| Formula | Space group | Case | Method | Remark | V_rel (q = +1, EF = VBM) [Å3] | Relaxation volume in charge state +1 with the Fermi level at the conduction band minimum [Å3] |
|---|---|---|---|---|---|---|
| β-Ga2O3 | C2/m | vanadium at the Ga position, in its lowest form at each charge | r2SCAN | not checked against measurements | -0.7 | 6.5 |